Computed values

- H$_4$PdSr$_2$ (Pnma): r2SCAN u$_{rms}$(Sr) along a at 298 K 0.101 Å, rms displacement u$_{rms}$ of Sr along [010] at T = 298 K 0.104 Å, root-mean-square displacement of strontium along the c axis at 298 K 0.102 Å, u$_{rms}$(Pd) along a at 298 K 0.099 Å, rms displacement u$_{rms}$ of Pd along [010] at T = 298 K 0.100 Å, root-mean-square displacement of palladium along the c axis at 298 K 0.100 Å
- Ba2FeTaO6 (Fm-3m): r²SCAN+U (remark: without LO-TO splitting) highest optical phonon frequency at Γ 792 cm⁻¹